We ran r2SCAN+rVV10 on InAlTe3 [Cc] and found that its average on-site harmonic force constant for indium is 114 N/m, its average on-site harmonic force constant for aluminum is 133 N/m and its average on-site harmonic force constant for tellurium is 102 N/m. We ran r2SCAN+U on BaSrNiWO6 [F-43m] (T/K = 300) and found that its κph is 2.2 W/mK, its lattice thermal conductivity κl in the absence of isotopic disorder is 2.3 W/mK, its lattice thermal conductivity of a polycrystal with 100 nm grains is 2.1 W/mK, its lattice heat diffusivity is 0.86 mm²/s, its isochoric heat capacity per unit volume is 2.60 MJ/(m³ K) and its heat-capacity-weighted anharmonic linewidth-to-frequency ratio in percent is 3.8.